{"formula": "ordered Hf0.25Ti0.75N", "sg": "C2/m", "case": "(010) slab, 4.6 Å film", "xc": "PBEsol", "mean distance to the nearest neighbour [Å]": 2.051, "distance between the film's outermost nuclei [Å]": 3.009, "shortest distance between two atoms [Å]": 2.016}
{"formula": "rock-salt PbSe", "sg": "Fm-3m", "case": "(110) surface, 4.4 Å film", "xc": "PBE", "remark": "doubtful: it includes the strain energy of another functional's geometry", "surface energy [J/m²]": 0.19}
{"formula": "Ti2Al2CN", "sg": "Imm2", "xc": "PET-MAD-S 1.6 (machine-learned potential)", "volume [Å³ per atom]": 12.2}
{"formula": "Hf2InC MAX phase", "sg": "P63/mmc", "case": "O substituting for C, 1 in 8", "xc": "r2SCAN", "lattice constant a [Å]": 3.307, "lattice constant c [Å]": 14.68, "mean distance from the doped site to its 6 nearest neighbours [Å]": 2.289, "change in volume per atom [%]": -0.827}